potassium pentavanadate (K3V5O14) (P31m, trigonal) by the study of doping limits (r2SCAN, against HSE06's band edges) => EC − EF at the n-type doping limit 0.03 eV
CuIn2AsTe2 (I-4m2, tetragonal) by the study of doping limits (r2SCAN, against HSE06's band edges) => EC − EF at the n-type doping limit -0.27 eV, p-type Fermi level limit above Ev -0.03 eV, higher of the two doping limits, each measured into the gap from its band edge -0.03 eV
SnGeTe3 (P21/c, monoclinic) by the study of doping limits (r2SCAN+rVV10, against HSE06's band edges) => EC − EF at the n-type doping limit -0.27 eV
HgCd2Te3 (Cc, monoclinic) by the study of doping limits (r2SCAN+rVV10, against HSE06's band edges) => EC − EF at the n-type doping limit -0.157 eV, p-type Fermi level limit above Ev -0.24 eV
Cu2GaAlSe4 (I-4, tetragonal) by the study of doping limits (r2SCAN+rVV10, against HSE06's band edges) => EC − EF at the n-type doping limit 0.85 eV, p-type Fermi level limit above Ev -0.29 eV, min(n-type doping limit below CBM, p-type doping limit above VBM) -0.29 eV
Mg2SnSiN4 (I-42m, tetragonal) by the study of doping limits (r2SCAN, against HSE06's band edges) => EC − EF at the n-type doping limit 0.15 eV, p-type Fermi level limit above Ev 0.82 eV
MgCd2Te2S (Cmc21, orthorhombic) by the study of doping limits (r2SCAN+rVV10, against HSE06's band edges) => EC − EF at the n-type doping limit -0.14 eV, p-type Fermi level limit above Ev -0.03 eV
HfGeTe4 (Cmc21, orthorhombic) by the study of doping limits (r2SCAN+rVV10, against HSE06's band edges) => EC − EF at the n-type doping limit 0.04 eV, p-type Fermi level limit above Ev -0.70 eV
CdAlBiTe (Pmn21) by the study of doping limits (r2SCAN, against HSE06's band edges) => EC − EF at the n-type doping limit -0.40 eV
Cu2HgGeSeS3 (Cm) by the study of doping limits (r2SCAN, against HSE06's band edges) => EC − EF at the n-type doping limit 0.14 eV, p-type Fermi level limit above Ev 0.18 eV, higher of the two doping limits, each measured into the gap from its band edge 0.18 eV
Ga3SiCN3 (Pm, monoclinic) by the study of doping limits (r2SCAN, against HSE06's band edges) => EC − EF at the n-type doping limit 0.93 eV, p-type Fermi level limit above Ev 2.16 eV
cadmium germanium diphosphide chalcopyrite by the study of doping limits (r2SCAN, against HSE06's band edges) => EC − EF at the n-type doping limit 0.01 eV, p-type Fermi level limit above Ev -0.07 eV
LiZnCl3 (Cmc21, orthorhombic) by the study of doping limits (r2SCAN+rVV10, against HSE06's band edges) => EC − EF at the n-type doping limit 1.75 eV, p-type Fermi level limit above Ev 0.83 eV
SrCaGe (Pnma, orthorhombic) by the study of doping limits (r2SCAN+rVV10, against HSE06's band edges) => EC − EF at the n-type doping limit -0.658 eV, p-type Fermi level limit above Ev -0.56 eV
silver metagermanate (Ag2GeO3) (P212121, orthorhombic) by the study of doping limits (r2SCAN, against HSE06's band edges) => EC − EF at the n-type doping limit -0.403 eV, p-type Fermi level limit above Ev -0.37 eV
Pb3Bi(PO4)3 (Cc, monoclinic) by the study of doping limits (r2SCAN, against HSE06's band edges) => EC − EF at the n-type doping limit 2.49 eV, p-type Fermi level limit above Ev 1.38 eV
Ag2MgSiTe4 (I-42m, tetragonal) by the study of doping limits (r2SCAN, against HSE06's band edges) => EC − EF at the n-type doping limit 0.89 eV, p-type Fermi level limit above Ev 0.05 eV
Sm2(CN2)3 (C2/m, monoclinic) by the study of doping limits (r2SCAN, against HSE06's band edges) => EC − EF at the n-type doping limit -0.40 eV, p-type Fermi level limit above Ev 1.25 eV, higher of the two doping limits, each measured into the gap from its band edge 1.25 eV
Mg2HgCdSe4 (I-42m, tetragonal) by the study of doping limits (r2SCAN+rVV10, against HSE06's band edges) => EC − EF at the n-type doping limit -0.17 eV, p-type Fermi level limit above Ev 0.22 eV
Ag4CdSi2S7 (Cc, monoclinic) by the study of doping limits (r2SCAN, against HSE06's band edges) => EC − EF at the n-type doping limit 1.343 eV, p-type Fermi level limit above Ev 0.33 eV
kochkarite (PbBi4Te7) by the study of doping limits (r2SCAN+rVV10, against HSE06's band edges) => EC − EF at the n-type doping limit 0.166 eV, p-type Fermi level limit above Ev 0.19 eV
Tl2P2S6 (Immm, orthorhombic) by the study of doping limits (r2SCAN, against HSE06's band edges) => EC − EF at the n-type doping limit 0.82 eV, p-type Fermi level limit above Ev 0.36 eV, higher of the two doping limits, each measured into the gap from its band edge 0.82 eV
Ba2CuO2I (P21/m, monoclinic) by the study of doping limits (r2SCAN, against HSE06's band edges) => EC − EF at the n-type doping limit 0.97 eV
V2O5 (Pnma) by the study of doping limits (r2SCAN+rVV10, against HSE06's band edges) => EC − EF at the n-type doping limit -0.30 eV, p-type Fermi level limit above Ev 2.00 eV, min(n-type doping limit below CBM, p-type doping limit above VBM) -0.30 eV
Tm3Ag3Sb4 (I-43d, cubic) by the study of doping limits (r2SCAN, against HSE06's band edges) => EC − EF at the n-type doping limit 0.42 eV, p-type Fermi level limit above Ev -0.24 eV
ordered GaSb0.125As0.875 (F-43m, cubic) by the study of doping limits (r2SCAN, against HSE06's band edges) => EC − EF at the n-type doping limit -0.55 eV, p-type Fermi level limit above Ev -0.77 eV, min(n-type doping limit below CBM, p-type doping limit above VBM) -0.77 eV
Cd4SiSe6 (Cc) by the study of doping limits (r2SCAN+rVV10, against HSE06's band edges) => EC − EF at the n-type doping limit -0.31 eV, p-type Fermi level limit above Ev 0.35 eV
Sb2Te2S (R-3m, rhombohedral) by the study of doping limits (r2SCAN+rVV10, against HSE06's band edges) => EC − EF at the n-type doping limit 0.04 eV, p-type Fermi level limit above Ev -0.36 eV
Ge3Te2Se (P-3m1) by the study of doping limits (r2SCAN+rVV10, against HSE06's band edges) => EC − EF at the n-type doping limit 0.508 eV, p-type Fermi level limit above Ev -0.78 eV
ZnAl2S4 (Fd-3m) by the study of doping limits (r2SCAN+rVV10, against HSE06's band edges) => EC − EF at the n-type doping limit 0.34 eV, p-type Fermi level limit above Ev 1.01 eV